First-principles data

## rhombohedral TlBO3 [R-3c]
r2SCAN results
mh* along the heaviest direction: 2.36 m_0
separation ΔE between the top valence band and the next lower band at the hole band edge: 0.78 eV
minimum energy separation to the next conduction band for states near the CBM: 3.28 eV
smallest energy separation to the next band among states near the valence band maximum: 0.46 eV